First-principles data

Siᵢ in PdSi (palladium monosilicide) [No. 62] was studied in r2SCAN (remark: not checked against measurements; its lowest form is Si on Pd's site plus Pd interstitial), where its effective E_f of the defect in stoichiometric material at 300 °C equals 2.47 eV and its binding energy Eb (energy cost of separating the pair) for Si on Pd's site and Pd interstitial equals 1.07 eV. V_Pt in Pt₂Al₃ [No. 164] was studied in r2SCAN (remark: this method missed its lab check on diffusion in compounds), where its effective E_f of the defect in stoichiometric material at 300 °C equals 1.63 eV.